Simulation summary

Formula; Symmetry; Case; Theory; Result
Mo3Co; Pm-3n; on the lattice of Mo3Al; MACE-MPA-0 (machine-learned potential); lowest optical phonon at the zone centre (negative if imaginary) 92.72 cm⁻¹
CaMg2AsSb; P3m1; -; HSE06; calculated band gap 1.57 eV
CdGeAs2; C2; -; PBEsol; volume 25.1 Å³/atom
CaBiBO4; C2/m; -; PBEsol; "mean electronic relative permittivity 4.356; long-wavelength refractive index (mean over directions) 2.087"